First-principles data

At the rSCAN level, MgPt<sub>6</sub>Pd (Fm-3m, cubic) shows a V/N of 15.2 A^3/atom. At the HSE06 level, AgCuZnGeTe<sub>4</sub> (I-4, tetragonal) (remark: without LO-TO splitting) shows a highest optical phonon frequency at Γ of 231 cm⁻¹. According to vdW-DF2, rock-salt CsF (+2.25% biaxial strain in the (001) plane, other dimensions held) has a conduction-band effective mass of 0.42 mₑ. According to SevenNet-0 (machine-learned potential), Rb3ScBr6 (R-3) has a minimum optical phonon frequency ω<sub>min</sub> at the Γ point (imaginary modes negative) of 33.37 cm⁻¹. According to SCAN, SrPt<sub>3</sub>Al<sub>2</sub> (P6/mmm, hexagonal) has a N(E) within ~0.2 eV of E<sub>F</sub> of 0.284 states/eV per atom. At the PBEsol level, Sr<sub>3</sub>CaHg<sub>2</sub>Ge<sub>2</sub> (P-4m2, tetragonal) shows an incompressibility of 40 GPa. At the GFN1-xTB (tight binding) level, InAl<sub>2</sub>P<sub>3</sub> (P3m1, trigonal) (+1% biaxial strain in the (0001) plane) shows a V/N of 23.4 A^3/atom. At the r2SCAN level, SnVGe<sub>2</sub> (Pmc2<sub>1</sub>, orthorhombic) shows a minimum optical phonon frequency ω<sub>min</sub> at the Γ point (imaginary modes negative) of -98.90 cm⁻¹. According to MS0, IrNiCu (I4mm, tetragonal) (at 7.5 GPa) has a V/N of 11.5 A^3/atom. At the LDA level, Tl<sub>2</sub>SBr<sub>5</sub>Cl (I4mm, tetragonal) (remark: doubtful) shows a reciprocal of the direction-averaged inverse hole effective mass of 0.848 mₑ. At the PBEsol level, Mg<sub>2</sub>PbSiPAs<sub>3</sub> (P1, triclinic) shows a reciprocal of the direction-averaged inverse hole effective mass of 0.247 mₑ, a modulus of rigidity (Hill average) of 22.88 GPa, a polycrystalline Young's modulus (Hill) of 60.29 GPa, a Poisson's ratio (Voigt–Reuss–Hill average) of 0.317 and a longitudinal acoustic velocity (polycrystalline average) of 4.400 km s⁻¹. At the LDA level, CoRuPd<sub>4</sub>Al<sub>6</sub> (I4/mmm, tetragonal) (remark: doubtful: the cell and its end members may not have kept one structure) shows an enthalpy of mixing ΔH<sub>mix</sub> from the P4/mmm end members CoPd<sub>2</sub>Al<sub>3</sub> and RuPd<sub>2</sub>Al<sub>3</sub> of 5.113 meV/atom.